* amorphous phosphosilicate with a 1:8 phosphorus-to-silicon atom ratio (represented by Si32P4O74), reaction Si-O + H2O → Si-OH + H-O of one molecule with one Si-O bond, one site chosen for a low-lying TS, d(Si–O) = 1.63 Å, ∠Si–O–Si = 126°, 4 O on the attacked Si, 2 Si on the leaving O: rev-vdW-DF2 on r2SCAN+rVV10 geometries (remark: barely checked against measurements; the glass is a bond-switching model; probably about 0.2 eV too low, to judge by coupled cluster on molecules) ETS (vs. free gas + empty glass) 0.37 eV, activation energy relative to the molecule's lowest-energy state next to the bond 0.67 eV